formula, system, functional, remark, change in the barrier to electrons at the gate electrode (positive when the effective work function goes up) [eV]
an N vacancy in a stack of monoclinic HfO2(010) between TiN(001) electrodes with 3.7 more O per nm², "in the electrode's outer plane at interface 1, at a site bonded to 5 Ti, 9.4×10¹³ per cm²", PBEsol, one site in one model; only its sign was checked against measurements, 0.06